{"formula": "rocksalt plutonium monoantimonide", "case": "(001) surface, 6.2 Å slab", "xc": "PBEsol", "DOS near E_F (about ±0.2 eV) [states/eV per atom]": 5.059, "spin polarisation in the vicinity of the Fermi level [%]": 96.61, "maximum local spin moment [μ_B]": 4.949}
{"formula": "Sr2NH", "sg": "Fd-3m", "xc": "HSE06", "computed energy band gap [eV]": 2.54}
{"formula": "Sr₂Zn₃Ga₅", "sg": "P-4m2", "case": "Va_Zn (q = 0) (4-fold site), 30-atom cell, chemical potentials of the pure elements", "xc": "HSE06", "remark": "doubtful: it includes the strain energy of another functional's geometry", "formation enthalpy [eV]": 0.90}
{"formula": "ScTiGe₄", "sg": "Amm2", "xc": "MACE-MPA-0 (machine-learned potential)", "bulk elastic modulus [GPa]": 88}
{"formula": "silver orthotellurate", "sg": "R-3", "xc": "PBEsol", "shear modulus (VRH average) [GPa]": 16.90, "Hill Young's modulus E_H [GPa]": 46.84, "single-crystal elastic constant C11 [GPa]": 101.9, "single-crystal elastic constant C12 [GPa]": 50.08, "single-crystal elastic constant C13 [GPa]": 62.19, "single-crystal elastic constant C33 [GPa]": 71.75}
{"formula": "MnFeSi2", "sg": "P4/mmm", "case": "neutral Mn-on-Si antisite, 32-atom cell", "xc": "r2SCAN", "mean outward displacement of first-shell atoms from the defect site [Å]": 0.039, "maximum host-atom displacement [Å]": 0.081}
{"formula": "PbCdSe2", "sg": "R3m", "case": "neutral Cd vacancy, 28-atom cell", "xc": "rVV10", "computed largest energy gap near the Fermi level [eV]": 1.064, "computed HOMO-LUMO energy gap ΔE_HL [eV]": 0.000}
{"formula": "Ca5In2", "sg": "C2/c", "case": "neutral Ca vacancy (13-fold site), 28-atom cell, In-rich", "xc": "r2SCAN", "formation enthalpy [eV]": 1.24}
{"formula": "NiSi", "sg": "Pmmn", "case": "(100) surface, 7.4 Å film", "xc": "PBEsol", "surface energy σ [J m⁻²]": 1.83}
{"formula": "Rb₇Au₅O₂", "sg": "Immm", "case": "N_O, substituted fraction x = 1/4", "xc": "MS-PBEl", "remark": "doubtful: it includes the strain energy of another functional's geometry", "substitution energy [eV]": 3.95}
{"formula": "ordered NbAs₀.₅P₀.₅", "sg": "Imm2", "case": "(010) surface, 15.3 Å slab", "xc": "r2SCAN", "surface energy σ [J m⁻²]": 2.45}
{"formula": "Sc₄GeO₈", "sg": "C2/m", "case": "(100) surface, 5.0 Å slab", "xc": "r²SCAN+D3(BJ)-ATM", "ionization energy [eV]": 6.38}